{"formula": "Ba3Hf3O12B2", "sg": "P-62m", "xc": "DFT (r2SCAN)", "mean atomic volume [Å^3/atom]": 14.3}
{"formula": "WVLiCl6", "sg": "P312", "xc": "r2SCAN+U", "mass density [g/cc]": 3.66, "energy above the lowest-energy combination of other phases [meV/atom]": 42}
{"formula": "rhombohedral sodium hexafluoroarsenate", "sg": "R-3", "xc": "DFT (r2SCAN)", "calculated smallest direct gap [eV]": 6.74}
{"formula": "LiS·H2O", "sg": "Immm", "xc": "DFT (r2SCAN)", "magnetic moment per atom [Bohr magnetons per atom]": 0.00}
{"formula": "La3NS3", "sg": "Pnma", "xc": "DFT (r2SCAN)", "mass density [g/cc]": 5.14, "energy above the lowest-energy combination of other phases [meV/atom]": -24, "E_coh [eV atom⁻¹]": 5.98}
{"formula": "Na5KO3", "sg": "R-3m", "xc": "r2SCAN+rVV10", "incompressibility [GPa]": 22}
{"formula": "Mn2F5", "sg": "C2/c", "xc": "PBE+U", "magnetic moment per atom [Bohr magnetons per atom]": 1.29}
{"formula": "sodium iron phosphate", "sg": "Cmcm", "xc": "r2SCAN+U", "magnetic moment per atom [Bohr magnetons per atom]": 0.00}
{"formula": "BaSi3P2Se4", "sg": "P21", "xc": "hybrid DFT (HSE06)", "calculated energy band gap [eV]": 2.08}
{"formula": "chalcopyrite cadmium tin arsenide", "sg": "I-42d", "measured": "density = 5.72 g/cm³ (chalcopyrite)", "xc": "DFT (PBE)", "mass density [g/cc]": 5.38, "energy above the lowest-energy combination of other phases [meV/atom]": -44, "E_coh [eV atom⁻¹]": 2.60, "electronic density of states at the Fermi level N(EF) [per eV per atom]": 0.004}
{"formula": "MgGd3H4", "sg": "P4/mmm", "xc": "DFT (r2SCAN)", "E_f [eV atom⁻¹]": -0.55}
{"formula": "MgRb2H4", "sg": "Pnma", "xc": "diffusion Monte Carlo on cohesion (with LDA's fixed nodes)", "diffusion Monte Carlo cohesive energy [eV atom⁻¹]": 2.10}
{"formula": "Ru2Lu", "sg": "P63/mmc", "xc": "DFT (r2SCAN)", "maximum on-site magnetic moment [Bohr magnetons]": 0.12, "magnetic polarization J [T]": 0.05, "magnitude of the spin polarisation of the Fermi-level density of states [%]": 11, "energy by which FM order is favored over the best competing order [meV per magnetic atom]": 1}
{"formula": "V2NaO4", "sg": "P2/c", "xc": "r2SCAN+rVV10", "remark": "the magnetic order is undecided", "magnetic moment per atom [Bohr magnetons per atom]": 0.43}
{"formula": "Pt2Ta", "sg": "I4/mmm", "case": "without spin polarization", "xc": "DFT (PBE)", "E_f [eV atom⁻¹]": -0.75}
{"formula": "ReYB2", "sg": "Pnma", "xc": "DFT (r2SCAN)", "incompressibility [GPa]": 213}